Simulation summary

Task: estimate the r2SCAN result for hexagonal Mg3Rh in P6_3cm, hexagonal.
Answer: bulk elastic modulus 71 GPa